- InHgZrHf (space group I4/mmm), at 15 GPa: rMS-RPBEl electronic density of states near the Fermi level (within about 0.2 eV) 0.669 states/eV per atom